DFT results

A surface Ta atom (bonded to H and 5 N; 0.5 Å below the adsorbate-free surface's top heavy atom) beside reacted HCl (split into Cl (on Ta) and H (on Ta)) on TaN(100) (cubic, clean, distorted) (θ = 0.65 nm⁻²) was studied in RPBE ΔSCF on r2SCAN+rVV10 geometries (remark: its lab check passed, but had no case like this; the thin slab distorts; the surface is metastable, as it has a lower form; the slab is probably too thin, so it may be 0.4 eV off; its calibration, in a metal, may not carry over; other products may be lower), where its Ta 4f7/2 core-electron binding energy (CEBE) from E_F on a scale anchored to one measured line equals 23.59 eV.
Within r2SCAN ΔSCF on r2SCAN+rVV10 geometries, a surface Ta atom (bonded to 10 Ta; level with the surface's top heavy atom; one of 16 alike) of pristine Ta(110) is found to have a Ta 4f7/2 core-electron binding energy (CEBE) from E_F on a scale anchored to one measured line of 21.91 eV, a Ta 4f7/2 relative binding energy (substrate line set to zero) of 0.35 eV, a ΔBE_initial(Ta 4f7/2) vs. substrate peak of 0.49 eV and a Ta 4f7/2 core-level shift from the substrate line (final-state part only) of -0.14 eV.
Within PBEsol ΔSCF on r2SCAN+rVV10 geometries, a Ta atom (in Cl5Ta; bonded to 5 Cl, and to O of the surface) of reacted TaCl5 (inserted into a surface Si-O bond) on dried amorphous SiO2, with strained, exposed Si and 1.4 free OH per nm² (coverage 0.69 per nm²) (remark: its lab check passed, but had no case like this; one small patch, and a learned potential made the glass; the surface is metastable, as it has a lower form; its calibration, in a metal, may not carry over; other products may be lower; less sure for a transition metal in a compound) is found to have a Ta 4f7/2 binding energy (referenced to the vacuum level of the adsorbate-free surface, calibrated to one measured line) of 32.11 eV.
Within PBEsol ΔSCF on r2SCAN+rVV10 geometries, a Ta atom (in Cl3Ta; bonded to 3 Cl, and to 4 Mo of the surface) of reacted TaCl5 (split into Cl3Ta (on Mo) and 2 × Cl (on Mo)) on bare Mo(110) (coverage 0.89 per nm²) (remark: its lab check passed, but had no case like this; its calibration, in a metal, may not carry over; other products may be lower; less sure for a transition metal in a compound) is found to have a Ta 4f7/2 core-electron binding energy (CEBE) from E_F on a scale anchored to one measured line of 23.41 eV.
Within r2SCAN ΔSCF on r2SCAN+rVV10 geometries, a Ta atom (bonded to 5 Cl, and to 3 Ru of the surface) of intact adsorbed TaCl5 on pristine Ru(0001) (θ = 0.99 nm⁻²) (remark: its lab check passed, but had no case like this; its calibration, in a metal, may not carry over; less sure for a transition metal in a compound) is found to have a Ta 4f7/2 core-electron binding energy (CEBE) from E_F on a scale anchored to one measured line of 24.08 eV.
Within PBEsol ΔSCF on r2SCAN+rVV10 geometries, a Ta atom (in C8H24N4Ta; bonded to 4 N, and to 2 W of the surface) of reacted Ta(NMe2)5 (split into C8H24N4Ta (on W) and C2H6N (on W)) on pristine W(110) (θ = 0.88 nm⁻²) (remark: its lab check passed, but had no case like this; its calibration, in a metal, may not carry over; other products may be lower; less sure for a transition metal in a compound) is found to have a Ta 4f7/2 core-electron binding energy (CEBE) from E_F on a scale anchored to one measured line of 23.22 eV.
A Ta atom (bonded to 5 Cl, and to N of the surface) of intact adsorbed TaCl5 on a-Si3N4 with 4.3 NH2/nm² and 4.3 NH/nm² (θ = 0.86 nm⁻²) was studied in r2SCAN ΔSCF on r2SCAN+rVV10 geometries (remark: its lab check passed, but had no case like this; one small patch, and a learned potential made the glass; the surface is metastable, as it has a lower form; its calibration, in a metal, may not carry over; a bond of the surface opens; less sure, as electrons probably drifted into a level that the hole pulls down; less sure for a transition metal in a compound), where its Ta 4f7/2 binding energy (referenced to the vacuum level of the adsorbate-free surface, calibrated to one measured line) equals 30.39 eV.
A Ta atom (bonded to 5 Cl, and to O of the surface) of intact adsorbed TaCl5 on amorphous Al2O3 with 7.2 F atoms/nm² (θ = 0.90 nm⁻²) was studied in PBEsol ΔSCF on r2SCAN+rVV10 geometries (remark: its lab check passed, but had no case like this; one small patch, and a learned potential made the glass; the surface is metastable, as it has a lower form; its calibration, in a metal, may not carry over; a bond of the surface opens; less sure for a transition metal in a compound), where its Ta 4f7/2 binding energy (referenced to the vacuum level of the adsorbate-free surface, calibrated to one measured line) equals 32.65 eV.
Within PBEsol ΔSCF on r2SCAN+rVV10 geometries, a Ta atom (bonded to 5 Cl, and to Ni of the surface) of intact adsorbed TaCl5 on bare (110) face of NiAl (θ = 1.08 nm⁻²) (remark: its lab check passed, but had no case like this; its calibration, in a metal, may not carry over; less sure for a transition metal in a compound) is found to have a Ta 4f7/2 core-electron binding energy (CEBE) from E_F on a scale anchored to one measured line of 24.28 eV.
Within PBEsol ΔSCF on r2SCAN+rVV10 geometries, a Ta atom (in C8H24N4Ta; bonded to 4 N, and to 2 Si of the surface) of reacted Ta(NMe2)5 (split into C8H24N4Ta (on Si and Ti) and C2H6N (on Ti)) on clean C54-TiSi2(001) (θ = 0.64 nm⁻²) (remark: its lab check passed, but had no case like this; the thin slab distorts; the surface is metastable, as it has a lower form; its calibration, in a metal, may not carry over; other products may be lower; less sure for a transition metal in a compound) is found to have a Ta 4f7/2 core-electron binding energy (CEBE) from E_F on a scale anchored to one measured line of 23.36 eV.
A Ta atom (in Cl3Ta; bonded to 3 Cl, and to 4 Si and 3 Co of the surface) of reacted TaCl5 (split into Cl3Ta (on Co and Si), Cl (on Si) and Cl (on Co and Si)) on CoSi2(111) (bare, Si-Co-Si termination) (θ = 0.91 nm⁻²) was studied in PBEsol ΔSCF on r2SCAN+rVV10 geometries (remark: its lab check passed, but had no case like this; its calibration, in a metal, may not carry over; other products may be lower; less sure for a transition metal in a compound), where its Ta 4f7/2 core-electron binding energy (CEBE) from E_F on a scale anchored to one measured line equals 23.18 eV.
A Ta atom (bonded to 5 N, and to O of the surface) of intact adsorbed Ta(NMe2)5 on a-InGaZnO4 functionalized with OH at 6.9 groups/nm² (θ = 0.86 nm⁻²) was studied in HSE06 ΔSCF on r2SCAN+rVV10 geometries (remark: its lab check passed, but had no case like this; one small patch, and a learned potential made the glass; the surface is metastable, as it has a lower form; its calibration, in a metal, may not carry over; at best metastable, as a reacted form is lower; less sure for a transition metal in a compound), where its Ta 4f7/2 binding energy (referenced to the vacuum level of the adsorbate-free surface, calibrated to one measured line) equals 29.57 eV.